DFT results

At the r²SCAN level, Sr₂NiPtZn₆ (space group #225) shows a reflectivity (450 nm) of 48 %, a reflectivity (550 nm) of 38 %, a reflectivity (633 nm) of 42 % and a reflectivity (650 nm) of 41 %.
According to r²SCAN, ScPd₄Zn₃ (space group #166) has an E_f of -0.69 eV atom⁻¹.
According to r²SCAN+U, Ca2Cu(AsO4)2·2H2O (space group P21/c) has a saturation magnetization of 0.057 T.
According to r²SCAN, Y₄PtGa₃ (space group #44) has a C44 of 47.1 GPa, a C55 of 36.2 GPa and a C66 of 68.5 GPa.
At the HSE06 level, Rb₆NbI₁₂ (space group #148) shows a maximum absolute local magnetic moment on I (atomic-sphere integration) of 0.14 μ_B.
At the r²SCAN+rVV10 shifted to the HSE06 gap level, CdZnSe2 (space group P-4m2) shows a computed onset energy in excess of the band gap E_g of 0.04 eV, a lowest photon energy with direct absorption coefficient α_dir ≥ 10 μm⁻¹ of 3.23 eV, a direct absorption coefficient at 589 nm of 3.2 per μm and an ideal solar cell efficiency for a 0.5 μm thick absorber with direct absorption only of 24.1 %.
According to r²SCAN shifted to the HSE06 gap, NaDyO₂ (space group #141) has a refractive index at 589 nm (E ⊥ c) of 1.85 and a real part of the refractive index for E ∥ c at 589 nm of 1.88.
According to r²SCAN, SrCa (space group #59) has a minimum Ca–Ca interatomic distance of 4.01 Å and a Sr–Ca nearest-neighbor distance of 4.03 Å.
According to r²SCAN, Ca₂AgIn (space group #225) has a Re(ε) at 633 nm of -1.9 and an ε_2 at 633 nm of 4.5.
At the r²SCAN level, Mn₃AlC₂ (space group #194) shows a ρλ along the worst axis of 326 ×10⁻¹⁶ Ω m².
According to r²SCAN, Ca₂GaSi₃ (space group #44) has a 4s orbital population per Ga atom (occupied states) of 1.1, a gallium 4s band centre (filled states only, Fermi level at zero) of -7.66 eV, a 4p orbital population per Ga atom (occupied states) of 2.7, a gallium 4p band centre (filled states only, Fermi level at zero) of -3.30 eV, a 3p orbital population per Si atom (occupied states) of 3.3 and a silicon 3p band centre (filled states only, Fermi level at zero) of -3.45 eV.
According to r²SCAN, NbCoPd (space group #63) has a computed energy gap of 0.00 eV.